O dangling bond (backed by three Hf) with added H near the interface of amorphous HfO2 on monolayer WS2, within non-crystalline HfO₂, 1.5 Å from interface no. 2; r2SCAN+rVV10 (remark: one site in one model; a lower structure may be missing; not checked against measurements); binding energy (positive if bound) relative to interstitial H 5.6 Å into the amorphous HfO2 (Fermi level at the VBM of monolayer WS2) 0.41 eV; binding energy (positive if bound) relative to interstitial H 5.6 Å into the amorphous HfO2 (Fermi level at mid-gap of monolayer WS2) 0.41 eV; binding energy (positive if bound) relative to interstitial H 5.6 Å into the amorphous HfO2 (Fermi level at the CBM of monolayer WS2) 0.41 eV